[DFT (PBEsol)] InGa5N6 [No. 8], uniaxial ε_[001] = +3%, ε⊥ = 0: mean electron mass = 0.12 electron masses
[DFT-LDA] rock-salt InN, uniaxial ε_[001] = +1.5%, ε⊥ = 0: energy relative to the unstrained cell = 2.339 meV/atom, uniaxial stress, positive in tension = 4.239 GPa
[PET-MAD-S 1.6 (machine-learned potential)] In4GaAlP6 [No. 6], uniaxially strained by -1.5% along [100]: volume = 23.7 Å³ per atom
[DFT (PBE)] Pb2SnTi3O9 [P4/mmm] (remark: doubtful): mean electron mass = 0.67 electron masses